Calculated properties

Q: What does r2SCAN give for an O atom (bonded to 3 In; to 4 In without the defect; 3.60 Å from the defect) at interstitial H (charge -1; as H on metal; nearest metals In at 1.8 Å, In at 2.2 Å, In at 2.8 Å, In at 3.4 Å and In at 3.5 Å) in amorphous In2O3 (remark: such values missed their lab check; a learned potential made the glass; usually not the lowest form at this charge; the sign means little, as η is near 1)?
A: The ¹⁷O QCC (C_Q) is 3.58 MHz and the ηQ is 0.93.

Q: What does r2SCAN+rVV10//rev-vdW-DF2 give for the Langmuir–Hinshelwood step N(CH3)2* + NH3* → HN(CH3)2* + NH2* on Mo(111) (remark: not checked against measurements)?
A: The energy change of the surface reaction, each species adsorbed on its own is -0.04 eV.

Q: What does ωB97M-V//ωB97X-D3(BJ) give for the gas-phase dissociation HfCp(OMe)3⁻ → Hf(OMe)3 + Cp⁻ (remark: not checked against measurements; the ion is at best metastable)?
A: The dissociation energy D_0 is 1.62 eV.

Q: What does HSE06 on r2SCAN+rVV10 geometries give for B1-phase Al0.83Sc0.17N with Gd occupying 12.5% of cation sites (stress-free, one quasi-random Al34Sc8Gd6N48 cell) (remark: this method missed its lab check; 4f levels left out)?
A: The theoretical energy band gap (counting any defect levels) is 2.3 eV.

Task: estimate the PBEsol on r2SCAN+rVV10 geometries result for a perovskite (SrTiO3)_4 cell with 1 O missing and Mg occupying 1 of the Ti positions (lowest arrangement found, stress-free, space group Pm, pseudocubic axes a ≤ b ≤ c) (remark: this method missed its lab check).
Answer: aa component of the electronic dielectric tensor 5.12, bb component of the electronic dielectric tensor 5.08 and ε∞ (E ∥ c) 5.03

Q: What does r2SCAN+rVV10 give for Mo/1H-WSe2 monolayer with one upper-face Se monovacancy (one Mo atom, no substrate) (remark: not checked against measurements; the top is a crossing of two electronic states; from below, a trap on the path costs more to leave)?
A: The top-to-bottom penetration barrier (Eb) from the as-landed adsorbed state is 3.78 eV and the activation energy for passing through the sheet from below, starting from the landing site is 0.94 eV.

Task: estimate the r2SCAN result for an In atom (bonded to 5 O; to 6 O without the defect; 2.74 Å from the defect) at interstitial H (charge -1; as H on metal; nearest metals In at 1.7 Å, Zn at 2.7 Å, In at 2.7 Å, Zn at 3.9 Å and Ga at 3.9 Å) in underdense amorphous InGaZnO4 of density 5.53 g/cm³ (remark: not checked against measurements; a learned potential made the glass; usually not the lowest form at this charge; includes a lasting rearrangement of the glass; without the cell's charged background, about 0.2 eV higher per unit of positive charge; with the core hole its sign may differ).
Answer: initial-state In 1s core-level shift (CLS) from the mean In binding energy in the defect-free film -0.16 eV and initial-state ΔBE(In 1s) vs. the same atom without the defect -0.20 eV

Q: What does r2SCAN+rVV10 give for ZnO (wurtzite), Sc content 4.17% of cation sites, compensating cation vacancies 2.08% of cation sites (stress-free, one quasi-random Zn45Sc2O48 cell, uniform polarization reversal through the layered hexagonal structure)?
A: The volume per cation site (TS) is 22.55 Å³, the c/a ratio at the transition state is 1.304 and the theoretical energy band gap (at the transition state) is 1.5 eV.

Q: What does r2SCAN + T-matrix and Boltzmann transport give for Ti on Al's site in wurtzite AlN (P63mc) (neutral, 1 unpaired electron, 1e20 defects/cm³, 300 K, relaxation-time approximation) (remark: this method missed its lab check; leaves out scattering by the defect's spin or reorientation)?
A: The phonon frequency f_50 at 50% of the accumulated κph is 3.7 THz and the phonon MFP at 50% thermal conductivity accumulation is 160 nm.

Task: estimate the LAK result for Ag2 As2 Ba1 (I4/mmm, No. 139) (r2SCAN structure).
Answer: average carrier speed at the Fermi level 4.36 ×10⁵ m/s

Q: What does PBEsol + Boltzmann transport give for fcc Ir(100) with one adsorbed S atom per cell (118 Å² surface cell) (remark: the same calculation in r2SCAN missed its lab check)?
A: The fraction of drift momentum lost in surface scattering, 1 - p (0 if specular) is 0.457, the resistivity size-effect coefficient per surface, Δρ × t, thick-film limit is 3.35 μΩ cm nm, the diffuse scattering cross-section per defect, σ_diff is 22.9 Å² and the Δ(ρt) relative to the clean surface, per defect per nm² is 1.68 μΩ cm nm.

Task: estimate the PBEsol result for interstitial F at the coincidence interface of Al-terminated θ-CuAl2(001) with O-terminated α-quartz SiO2(0001) (one solute atom per 1.08 nm², matched at 3:5 surface cells, rotated by 15°, SiO2 strained by 3.5% and -0.4%) (remark: not checked against measurements; an idealized interface, with no sites tried inside the SiO2; the partner has distorted).
Answer: E_seg at the most stable site, relative to a bulk CuAl2 interstitial site (negative = bound) -1.78 eV